An O atom (bonded to 1 In, 1 Ga and 2 Zn at 1.91 to 2.34 Å) in low-density a-InGaZnO$_4$ model with ρ = 4.75 g·cm⁻³ (sample 6, generated by quenching, no defect introduced) was studied in DFT (r2SCAN) (remark: such values missed their lab check; a learned potential made the glass), where its NQCC C_Q for ¹⁷O equals -2.23 MHz and its EFG tensor asymmetry equals 0.74.